compound	case	method	remark	surface density of contacts between the film's N and the electrode's Mo [per nm²]	minimum d(N–Mo) across the interface (film N, electrode Mo) [Å]	average N–Mo contact length (N in the film, Mo in the electrode) [Å]	surface density of contacts between the film's Al and the electrode's Mo [per nm²]	minimum d(Al–Mo) across the interface (film Al, electrode Mo) [Å]	average Al–Mo contact length (Al in the film, Mo in the electrode) [Å]
shorted MIM capacitor with a wurtzite Al<sub>0.67</sub>Sc<sub>0.33</sub>N(0001) dielectric and Mo(110) electrodes	8 cation planes thick, ordered alloy with zigzag chains of the rarer cation, at -2% biaxial strain, bcc Mo strained to fit the film, abrupt single-domain model, at the interface that the polarization points toward	r²SCAN+rVV10	not checked against measurements; the electrode is strained by up to 6.3%	1.3	2.54	2.54	17.6	2.75	2.98